Calculated properties

reduced-density amorphous InGaZnO4 (ρ = 5.53 g cm⁻³), Ga atom (bonded to 5 O at 1.81 to 2.28 Å), defect-free, quenched sample 7 | r2SCAN with semicore states (remark: such values missed their lab check; a learned potential made the glass) | quadrupole coupling C_Q of ⁷¹Ga: -18.1 MHz